Within rev-vdW-DF2, an adatom of Ca on free-standing monolayer 2H-WSe2 is found to have a stable charge state at midgap Fermi level of 1 e.
F/2H-WS2 (adatom on a free-standing monolayer, εxx = εyy = +4%) was studied in dielectric-dependent range-separated hybrid r2SCAN, where its stable charge state at midgap Fermi level equals 0.00 e, its most positive thermodynamically stable charge equals 1 e and its lower limit of the stable charge-state range equals -1 e.
An interstitial C atom in rhombohedral molybdenum(IV) sulfide (using elemental reference phases for the atomic chemical potentials) was studied in HSE06 (remark: a lower state may be missing; not checked against measurements), where its most stable charge state with the Fermi level at midgap equals -1 e, its E_f(q = -1, EF = E_VBM) equals 4.66 eV and its E_f(q = -2, EF = E_VBM) equals 5.68 eV.
Re_In in free-standing monolayer InSe was studied in r2SCAN+rVV10, where its stable charge state at midgap Fermi level equals 0.00 e.